Crystal & Symmetry & Case & Theory & Remark & Result \\
\hline
Ti2CN & P4/mmm & V_{N}^×, 32-atom cell, from the pure elements & DFT-r2SCAN & doubtful: it includes the strain energy of another functional's geometry & ΔEf 3.21 eV \\
CdZn4Se5 & Cm & - & DFT-PBEsol & - & electron band mass 0.08 m_e \\
LiOs2CuO6 & R32 & Ni_{Cu}, 1 in 4 & DFT-PBE & - & D(E) averaged from about 0.4 eV below to about 0.4 eV above EF 0.650 states/eV per atom \\
Ge2SiCN4O2 & P1 & - & DFT-PBE & - & hole effective mass (harmonic mean over directions) 1.552 m_e \\